Simulation summary

* ZrRuN2 (R-3m): PBE (remark: doubtful: it includes the strain energy of another functional's geometry) E_form -0.77 eV/atom